Simulation summary

With B3LYP-D4/C-PCM, we obtain for the second intermediate in the aqueous cleavage of the Si-Ge bond of SiH(GeH3)(OH)-GeH3 (a cluster model of SiGe) by F⁻ with NH4⁺ (3 further explicit waters, etchant at 1 mol/L, its parts already together, associative path; at this point: with the bond broken and a new group on the center) a length of the Si–Ge bond to the leaving group of 4.113 angstrom, a silicon–fluorine distance in the new bond of 1.641 angstrom and an angle between the newly bound group and the leaving group at the reaction center of 173 degrees.
Calculations on the first saddle point on the reaction path for Si–Ge bond breaking by water with NH₃ assistance in the water-solvated SiGe model cluster SiH(GeH₃)₂-GeH₃ (3 further explicit waters, etchant at 1 mol/L, direct path with no adduct; at this point: Si-O forms, Si-Ge breaks and H transfer) with B3LYP-D4/C-PCM yield a length of the Si–Ge bond to the leaving group of 2.566 angstrom, an imaginary frequency (absolute value) of 745 cm^-1, a forming Si–O bond distance of 1.969 angstrom and a ∠(incoming group···central atom–leaving group) of 174 degrees.